First-principles data

tetragonal BaTiO3 in P4mm, As on O's site, on the 1b site with 2 Ti neighbours at a mean 2.05 Å | r²SCAN (remark: the perfect host is probably unstable at 0 K) | Bader charge of the As atom in charge state +7 2.60 e